compound  symmetry  system  theory  remark  result
Ru(0001) surface covered by disordered RuO2 with 3.8 OH/nm² (Ru native-oxide model)  -  reaction O-H* + HfCl4 → O-HfCl3* + HCl at a full inhibitor layer of acetylacetone (enol) (bound by Hacac + OH* → C5H7O2* + H2O; 2.5 per nm²), less one molecule per cell,, 1.57 nm² supercell  r2SCAN+rVV10  an unconfirmed saddle; one patch of a glass that a learned potential made  H–Cl distance of the forming or breaking bond in the activated complex 1.30 Å; Hf–O distance of the forming or breaking bond in the activated complex 2.05 Å; O–H distance of the forming or breaking bond in the activated complex 2.14 Å; Hf–Cl distance of the forming or breaking bond in the activated complex 4.40 Å
the reaction SiH3N(C(CH3)(NCH(CH3)2))(CH(CH3)2)* → iPr-amd* + SiH3* on Ni/Si-terminated NiSi(111)  -  iPr-amd: N,N'-diisopropylacetamidinate  harmonic transition-state theory on RPBE//rev-vdW-DF2  the reactant is unbound in this method, so this means little  200 °C forward rate constant, log10(k/s⁻¹) 4.4; 300 °C forward rate constant, log10(k/s⁻¹) 5.8; 400 °C forward rate constant, log10(k/s⁻¹) 6.8
β-trisilicon tetranitride  P63/m  Ir at the Si position, lowest-energy configuration for each charge state  hybrid DFT (HSE06)  the supercell may bias an open shell's anisotropy; not checked against measurements  minimum principal component of the elastic dipole tensor for q = 0 (positive = expansive) -0.2 eV; intermediate eigenvalue of the elastic dipole tensor in charge state 0 (positive for lattice expansion) 10.4 eV; P_1 in the 0 charge state (elastic dipole principal values ordered P_1 ≥ P_2 ≥ P_3, positive for dilatation of the crystal) 19.1 eV
CH2CHCCH2 + O → CH2CHCCH + OH reaction with all species adsorbed on Ir(211)  -  -  rev-vdW-DF2  not checked against measurements  ΔE_rxn (species adsorbed separately) -0.20 eV